Calculated properties

According to DD-PBE0 on HSE06 geometries, a complex of Zr-site Mg and O-site C in m-zirconia (charge +1, spin 1/2, on the O site with 3 Zr at a mean 2.09 Å, about C1 symmetry, nucleus: Zr with 6 O at 2.02 to 2.33 Å and 1 C at 2.36 Å, 2.36 Å from the atom with the most spin) (remark: this charge is never the stable one; the isotropic part lacks core polarization) has a ⁹¹Zr dipolar hyperfine term T (A∥ = a_iso + 2T) of -6.78 MHz.